Simulation summary

According to r2SCAN, SnHfF6 [C2/m, #12] has a nearest neighbours (Hf–F) of 2.00 Å and a nearest neighbours (Sn–F) of 2.40 Å.
According to r2SCAN+rVV10, C7H12AgNO3S [C2, #5] has a field gradient Vzz (S) of -19.9 ×10²¹ V/m², a field gradient's asymmetry (S) of 0.75, a quadrupole coupling size (S) of 33.4 MHz and a highest NQR line (S) of 18.2 MHz.
According to r2SCAN, PtIrCa [Imma, #74] has an interband ε2 (3 eV) of 11 and an interband ε2 (5 eV) of 5.5.
According to r2SCAN, AlPtMn2 [I-4m2, #119] has a largest spin moment within a sphere of 3.73 μB.
According to r2SCAN, V5S4 [I4/m, #87] has a states at the Fermi level per eV per atom of its element (V 3d) of 0.43 and a states at the Fermi level per eV per atom of its element (S 3p) of 0.069.
At the r2SCAN level, MgAu5Ga [P4/mmm] shows a states at the Fermi level per eV per atom of its element (Au 5d) of 0.096, a states at the Fermi level per eV per atom of its element (Ga 4s) of 0.088 and a states at the Fermi level per eV per atom of its element (Ga 4p) of 0.54.
At the r2SCAN level, Sc6PtS4 [Cmcm, #63] shows an elastic constant (C11) of 175 GPa, an elastic constant (C12) of 80.3 GPa, an elastic constant (C13) of 54.3 GPa, an elastic constant (C22) of 160 GPa, an elastic constant (C23) of 64.8 GPa and an elastic constant (C33) of 183 GPa.
According to r2SCAN+rVV10, C8H14ClN3O4 [P-1, #2] has an electrons per atom (filled shells, N 2p) of 3.2, a band centre from the valence band top (filled shells, N 2p) of -6.15 eV, an electrons per atom (filled shells, Cl 3p) of 5.7 and a band centre from the valence band top (filled shells, Cl 3p) of -0.26 eV.
According to r2SCAN, GaCoSc2C [P4/mmm, #123] has an electrons per atom (filled shells, Sc 3d) of 1.8, a band centre from the Fermi level (filled shells, Sc 3d) of -2.44 eV, an electrons per atom (filled shells, Co 3d) of 7.6, a band centre from the Fermi level (filled shells, Co 3d) of -2.69 eV, an electrons per atom (filled shells, Ga 4s) of 1.3 and a band centre from the Fermi level (filled shells, Ga 4s) of -6.68 eV.
According to r2SCAN+rVV10, Pu2NpRb2S6 [C2/m, #12] has a mean Bader charge (Rb) of 0.82 e, a mean Bader charge (Np) of 2.02 e, a mean Bader charge (Pu) of 1.84 e and a mean Bader charge (S) of -1.22 e.
At the r2SCAN level, Ga3ThCa [Cmcm, #63] shows a states at the Fermi level per eV per atom of its element (Ca 3d) of 0.35, a states at the Fermi level per eV per atom of its element (Th 6d) of 0.77, a states at the Fermi level per eV per atom of its element (Th 5f) of 0.17, a states at the Fermi level per eV per atom of its element (Ga 4s) of 0.008 and a states at the Fermi level per eV per atom of its element (Ga 4p) of 0.22.
At the r2SCAN+rVV10 level, CdFr4As2 [R-3m, #166] shows an electron density of states mass of 0.22 m_e, an effective density of conduction states at 300 K of 2.6e+18 per cm³, a distance to the next conduction band of 1.50 eV, a hole mass of 1.2 m_e, a hole density of states mass of 2.3 m_e and an effective density of valence states at 300 K of 8.6e+19 per cm³.
According to r2SCAN, VInCu2Se4 [Ama2, #40] has a band centre from the valence band top (filled shells, V 3d) of -2.45 eV, an electrons per atom (filled shells, Se 4p) of 4.6 and a band centre from the valence band top (filled shells, Se 4p) of -3.02 eV.
At the r2SCAN level, Al2AsS4 [P4/nnc] shows an electrons per atom (filled shells, Al 3p) of 1.6, an electrons per atom (filled shells, As 4s) of 1.9, a band centre from the valence band top (filled shells, As 4s) of -9.43 eV, an electrons per atom (filled shells, As 4p) of 2.6, an electrons per atom (filled shells, S 3p) of 4.7 and a band centre from the valence band top (filled shells, S 3p) of -2.45 eV.
According to r2SCAN+rVV10, C2H6MgO6 [P21/c] has an elastic constant (C11) of 53.3 GPa, an elastic constant (C12) of 21.0 GPa, an elastic constant (C13) of 26.6 GPa, an elastic constant (C22) of 33.2 GPa, an elastic constant (C23) of 22.4 GPa and an elastic constant (C33) of 51.1 GPa.
According to r2SCAN, Cr2MoSi6 [C222, #21] has a shear modulus of 168 GPa, a Young's modulus of 399 GPa, a Poisson ratio of 0.19, a density of 5.56 g/cm³, a hydrostatic bulk modulus of 215 GPa and a universal anisotropy index of 0.03.
At the r2SCAN level, Sn4IrNi2 [C2/m, #12] shows an electrons per atom (filled shells, Ni 3d) of 8.9, a band centre from the Fermi level (filled shells, Ni 3d) of -1.91 eV, an electrons per atom (filled shells, Ir 5d) of 8.2, a band centre from the Fermi level (filled shells, Ir 5d) of -2.71 eV, an electrons per atom (filled shells, Sn 5s) of 1.5 and a band centre from the Fermi level (filled shells, Sn 5s) of -7.54 eV.
At the r2SCAN level, AlGaZnSe4 [I-4, #82] shows a gap slope with pressure of 72.4 meV/GPa, a calculated gap slope with log volume of -3.23 eV, a calculated least direct gap slope with log volume of -3.23 eV and a hydrostatic bulk modulus of 44.6 GPa.
According to r2SCAN, Zr2FeIn [P4/mmm] has an electrons per atom (filled shells, Zr 4d) of 3.1, a band centre from the Fermi level (filled shells, Zr 4d) of -2.05 eV, an electrons per atom (filled shells, Fe 3d) of 6.8, a band centre from the Fermi level (filled shells, Fe 3d) of -2.02 eV, an electrons per atom (filled shells, In 5s) of 1.1 and a band centre from the Fermi level (filled shells, In 5s) of -6.24 eV.
According to r2SCAN, In5MgBa6 [Cmmm, #65] (remark: metallic, and in good metals electrons carry most of the heat) has a bulk over shear modulus of 1.62, a longitudinal sound speed of 2.87 km/s, a transverse sound speed of 1.67 km/s, a mean sound speed of 1.86 km/s, a Debye temperature of 162 K and a minimum lattice thermal conductivity of 0.30 W/(m K).
According to r2SCAN, Ag2Pd4Ba [I4/mmm, #139] has an energy of formation of -0.24 eV per atom.
According to r2SCAN+U shifted to the HSE06 gap, FeSeO4Cl [P4/nmm, #129] has an onset of direct absorption at 1 per μm of 3.55 eV, a calculated onset above band gap of 0.14 eV, an onset of direct absorption at 10 per μm of 3.73 eV, a direct absorption at 589 nm of 0.00 per μm and an efficiency of an ideal solar cell 0.5 μm thick by direct absorption of 1.1 %.
At the r2SCAN level, PtRuLa4 [C2/c, #15] shows a mean Bader charge (La) of 0.98 e, a mean Bader charge (Ru) of -1.91 e and a mean Bader charge (Pt) of -2.00 e.
According to r2SCAN+rVV10, C3H8N2O6Zn [P2_12_12_1, #19] has a mean Bader charge (N) of -0.78 e, a mean Bader charge (H) of 0.33 e, a mean Bader charge (Zn) of 1.44 e, a mean Bader charge (C) of 1.70 e and a mean Bader charge (O) of -1.27 e.